Li4GeIrO6 (C2) by r²SCAN -> mean Bader basin volume (Li) 2.9 Å³, mean Bader basin volume (Ge) 6.1 Å³, mean Bader basin volume (Ir) 12.2 Å³, mean Bader basin volume (O) 12.7 Å³
La2Ir2CuSi3 (Amm2), iridium-193 Mössbauer spectra by r²SCAN -> mean isomer shift against Ir metal -0.07 mm/s
La3Pd20Si6 (Fm-3m) by r²SCAN -> nearest neighbours (Pd–Si) 2.44 Å, nearest neighbours (La–Pd) 2.91 Å
Ca4Pd3Au (P4/mmm) by r²SCAN -> electrons per atom (filled shells, Pd 4d) 9.7, band centre from the Fermi level (filled shells, Pd 4d) -2.70 eV, electrons per atom (filled shells, Au 5d) 9.8, band centre from the Fermi level (filled shells, Au 5d) -4.87 eV